Simulation summary

Formula; Space group; System; Functional; Remark; Result
ZrYGe; P4/nmm, #129; (100) surface, 4.1-Å-thick slab; HSE12s; doubtful: it includes the strain energy of another functional's geometry; γ_surf 1.49 J m-2
Pb3O4; Pbam; (100) surface, 6.8 Å film; HSE; -; γ_surf 0.23 J m-2
GaIrMn2; P4/mmm, #123; substitutional Ge impurity at the Ga site (Ge_Ga), 1-in-8 replacement; GGA-PBEsol; not the ground state; "total spin moment per cell 41.26 Bohr magnetons; largest on-site spin moment 2.473 Bohr magnetons"
NbTi; P4/nmm, #129; (101) surface, 11.6-Å-thick slab; r²SCAN; -; work function Φ 3.76 eV
Ga2Sr3O6; I4/mmm, #139; (101) surface, 11.3-Å-thick slab; r²SCAN; -; ionization potential 4.97 eV
AlInZnZr; Pmmm, #47; -; r²SCAN+rVV10; -; average DOS within approximately ±0.4 eV of the Fermi level 0.255 states/eV per atom
InSb2Se; R3m, #160; sheet, 2 ML; r²SCAN; doubtful; work function Φ 5.32 eV
Mn2GeSe4; I-42m, #121; (101) surface, 5.1-Å-thick slab; r²SCAN; not the ground state; γ_surf 0.25 J m-2